At the r²SCAN level, β-Ga2O3:Te (C2/m) with [Te] = 1.6×10²¹ cm⁻³ (4.17% of the Ga sites) (periodically repeated neutral dopants, site with 6 O neighbors and point symmetry m, r2SCAN lattice constants of the pristine host, no SOC) (remark: not checked against measurements; another form is close in energy, and other methods may prefer it) shows a calculated mean energy of the minority-spin impurity band in the gap (above the valence band edge) of 1.27 eV, a calculated bottom of the minority-spin impurity band in the gap (above the valence band edge) of 0.99 eV, a calculated top of the minority-spin impurity band in the gap (above the valence band edge) of 1.35 eV, a filling of the minority-spin impurity band in the gap of 100 %, a share on Te of the minority-spin impurity band in the gap of 25 % and a share on Te's neighbors of the minority-spin impurity band in the gap of 61 %.

At the TASK on r²SCAN geometries level, ZnSe (F-43m) with As on 1.56% of the Se sites (3.4×10²⁰ cm⁻³) (periodic array of neutral dopants, at the undoped r2SCAN lattice, no spin-orbit coupling) (remark: not checked against measurements; its carriers are neither clearly free nor bound; the valence band edge is ill-defined) shows a calculated mean energy of the minority-spin impurity band in the gap (above the valence band edge) of 0.09 eV, a calculated bottom of the minority-spin impurity band in the gap (above the valence band edge) of -0.02 eV, a calculated top of the minority-spin impurity band in the gap (above the valence band edge) of 0.19 eV, a filling of the minority-spin impurity band in the gap of 65 %, a share on As of the minority-spin impurity band in the gap of 19 % and a share on As's neighbors of the minority-spin impurity band in the gap of 15 %.

According to LAK on r²SCAN geometries, MgZnO2 (Pmc21) with 12.5% of the Zn sites occupied by W (2.6×10²¹ cm⁻³) (chemically ordered alloy, supercell of neutral dopants, lattice constants from undoped r2SCAN, m dopant site, SOC not included) (remark: not checked against measurements; the host is distorted throughout the cell; another form is close in energy, and other methods may prefer it; the valence band edge is ill-defined) has a calculated mean energy of the minority-spin impurity band in the gap (above the valence band edge) of 1.72 eV, a calculated bottom of the minority-spin impurity band in the gap (above the valence band edge) of 1.21 eV, a calculated top of the minority-spin impurity band in the gap (above the valence band edge) of 1.91 eV, a filling of the minority-spin impurity band in the gap of 100 %, a share on W of the minority-spin impurity band in the gap of 2 % and a share on W's neighbors of the minority-spin impurity band in the gap of 2 %.